Relaxed structures from a DFT study of Ta at the coincidence interface of Rh(111) with Ta-terminated WC-type TaN(0001)

They can include metastable forms and reference structures, such as a clean host or a free molecule. Learned potentials proposed many of the starting structures, and made any amorphous part.

A slab (N39Rh96Ta53, net moment 2.6 μB), relaxed in r2SCAN with the first 42 atoms held:
188
Lattice="10.7495 0 0 -5.3747 9.3093 0 0 0 34.85" pbc="T T F"
N 0.803 2.876 13.643
N 3.677 3.555 13.647
N -1.272 5.027 13.647
N 1.627 5.719 13.626
N 4.501 6.427 13.643
N -0.423 7.855 13.643
N 2.477 8.576 13.647
N 10.725 0.002 13.669
N 2.876 0.699 13.669
N 5.783 1.403 13.678
N 8.663 2.167 13.678
N 6.561 4.279 13.678
N -3.345 7.148 13.669
Ta 4.581 0.181 15.133
Ta 7.5 0.917 15.143
Ta -0.427 1.738 15.133
Ta 2.408 2.373 15.134
Ta 5.281 3.034 15.143
Ta 8.224 3.897 15.143
Ta 0.376 4.587 15.11
Ta 3.234 5.202 15.11
Ta 6.103 5.931 15.133
Ta -1.661 6.716 15.134
Ta 1.272 7.369 15.11
Ta 4.135 8.069 15.134
Ta -3.747 8.822 15.115
Rh 1.627 5.719 17.247
Rh 1.612 1.021 17.314
Rh 0.365 3.272 17.317
Rh 3.107 3.513 17.302
Rh -1.023 5.542 17.302
Rh 4.377 5.85 17.317
Rh 0.139 8.036 17.317
Rh -2.434 8.082 17.314
Rh 2.798 8.104 17.302
Rh 5.704 8.055 17.314
Rh 9.627 0.943 17.37
Rh 4.24 1.18 17.37
Rh 7.139 5.726 17.37
Rh 6.875 1.106 17.512
Rh 8.373 3.261 17.512
Rh 5.757 3.482 17.512
Ta 5.764 7.63 4.509
Ta 4.52 0.231 6.5
Ta 7.418 0.944 6.5
Ta -0.445 1.682 6.479
Ta 2.451 2.384 6.499
Ta 5.35 3.096 6.5
Ta 8.249 3.809 6.501
Ta 0.386 4.527 6.499
Ta 3.265 5.228 6.475
Ta 6.185 5.923 6.527
Ta -1.66 6.668 6.478
Ta 1.207 7.386 6.497
Ta 4.073 8.117 6.526
Ta -3.722 8.849 6.528
N 2.891 0.727 7.978
N 5.762 1.423 7.965
N 8.657 2.146 7.962
N 0.797 2.857 7.96
N 3.689 3.569 7.959
N 6.594 4.257 7.979
N -1.265 5.006 7.96
N 1.626 5.715 7.957
N 4.516 6.431 7.96
N -3.328 7.151 7.962
N -0.436 7.864 7.959
N 2.425 8.596 7.976
N 5.347 9.308 7.962
Ta 4.524 0.229 9.37
Ta 7.416 0.948 9.372
Ta -0.439 1.663 9.365
Ta 2.454 2.379 9.369
Ta 5.348 3.091 9.372
Ta 8.243 3.81 9.373
Ta 0.386 4.527 9.364
Ta 3.281 5.242 9.358
Ta 6.174 5.957 9.376
Ta -1.682 6.675 9.363
Ta 1.213 7.39 9.365
Ta 4.108 8.108 9.374
Ta -3.746 8.824 9.377
N 2.87 0.706 10.811
N 5.765 1.421 10.81
N 8.657 2.143 10.811
N 0.799 2.855 10.803
N 3.695 3.567 10.803
N 6.586 4.284 10.813
N -1.272 5.006 10.804
N 1.628 5.719 10.795
N 4.52 6.435 10.803
N -3.336 7.151 10.809
N -0.441 7.866 10.802
N 2.457 8.588 10.806
N 5.349 9.304 10.81
Ta -0.439 1.67 12.249
Ta 2.455 2.374 12.246
Ta 0.384 4.53 12.235
Ta 3.278 5.237 12.235
Ta -1.685 6.675 12.245
Ta 1.219 7.39 12.236
Ta 4.111 8.11 12.246
Ta 4.528 0.224 12.25
Ta 7.423 0.948 12.256
Ta 5.347 3.086 12.256
Ta 8.236 3.815 12.256
Ta 6.167 5.955 12.251
Ta -3.748 8.823 12.251
Rh 0.277 0.277 19.592
Rh 2.966 0.302 19.591
Rh 5.604 0.266 19.641
Rh 8.291 0.278 19.634
Rh -1.01 2.58 19.64
Rh 1.669 2.636 19.6
Rh 4.334 2.671 19.634
Rh -2.364 4.901 19.634
Rh 0.315 4.92 19.602
Rh 2.977 4.982 19.601
Rh 5.668 5.005 19.64
Rh -1.061 7.226 19.601
Rh -3.731 7.27 19.592
Rh 1.593 7.257 19.601
Rh 4.278 7.297 19.6
Rh 7.003 2.617 19.703
Rh 0.304 1.827 21.802
Rh 2.98 1.844 21.803
Rh 5.649 1.843 21.83
Rh 8.351 1.83 21.829
Rh -1.04 4.148 21.812
Rh 1.645 4.165 21.799
Rh 4.326 4.193 21.812
Rh 7.012 4.177 21.83
Rh -2.402 6.488 21.803
Rh 0.276 6.484 21.799
Rh 2.967 6.51 21.799
Rh 5.663 6.519 21.802
Rh -3.745 8.823 21.792
Rh -1.08 8.814 21.803
Rh 1.603 8.818 21.812
Rh 4.31 8.826 21.803
Rh 1.635 1.064 24.012
Rh 4.314 1.058 24.011
Rh 7.004 1.061 24.013
Rh 9.702 1.064 24.01
Rh 0.296 3.392 24.007
Rh 2.977 3.394 24.005
Rh 5.66 3.397 24.013
Rh 8.355 3.393 24.013
Rh -1.055 5.718 24.005
Rh 1.631 5.72 23.998
Rh 4.315 5.727 24.007
Rh 7.003 5.728 24.011
Rh -2.402 8.045 24.012
Rh 0.283 8.041 24.007
Rh 2.972 8.048 24.005
Rh 5.662 8.051 24.012
Rh 0.288 0.29 26.194
Rh 2.973 0.288 26.194
Rh 5.66 0.288 26.188
Rh 8.35 0.29 26.187
Rh -1.055 2.617 26.187
Rh 1.633 2.616 26.19
Rh 4.317 2.616 26.187
Rh 7.005 2.617 26.187
Rh -2.402 4.946 26.187
Rh 0.287 4.944 26.187
Rh 2.973 4.946 26.187
Rh 5.66 4.946 26.188
Rh -3.747 7.273 26.194
Rh -1.06 7.27 26.19
Rh 1.628 7.271 26.187
Rh 4.316 7.275 26.189
Rh 0.292 1.843 28.344
Rh 2.981 1.84 28.346
Rh 5.666 1.84 28.342
Rh 8.353 1.842 28.342
Rh -1.053 4.168 28.341
Rh 1.636 4.169 28.341
Rh 4.322 4.169 28.341
Rh 7.008 4.169 28.342
Rh -2.399 6.495 28.345
Rh 0.29 6.494 28.34
Rh 2.977 6.497 28.341
Rh 5.663 6.496 28.345
Rh -3.741 8.824 28.35
Rh -1.052 8.821 28.345
Rh 1.633 8.823 28.341
Rh 4.321 8.826 28.345
